Compound; Symmetry; Case; Method; Remark; Result
bare Cu(111) surface; -; "bis(ethylcyclopentadienyl)ruthenium adsorbed on a full inhibitor layer of ethanol (bound by EtOH → C2H5O* + ½ H2; 4.7 per nm²), 1.48 nm² supercell"; r2SCAN+rVV10; -; "minimum distance between hydrogen atoms of the molecule and hydrogen atoms of the inhibitors 2.25 Å; Ru height of the precursor above the pristine layer's top heavy atom 3.6 Å; net QTAIM (Bader) charge of the adsorbed species 0.01 e"
hexagonal aluminum nitride; P6₃mc, no. 186; Holt-type inversion boundary lying in the (101̄0) plane, laterally displaced from the ideal structure; HSE06 on r2SCAN geometries; not checked against measurements; fault energy per unit area 6154 mJ/m²
gaseous Ni(PMe3); -; name: (trimethylphosphine)nickel; PBE0-D3(BJ)//ωB97X-D3(BJ); "not checked against measurements; an electronic state is unsure"; VDE (anion optimizes to a loose complex of fragments) 1.21 eV
wz-AlN:Zn,Hf with 8.33% Zn and 8.33% Hf as percentages of all cation sites; -; (0001) film, +1% biaxial strain, one Al₄₀Zn₄Hf₄N₄₈ SQS; r2SCAN+rVV10; -; "effective coordination number of nitrogen 3.9; d_mean(N), bond length 1.920 Å"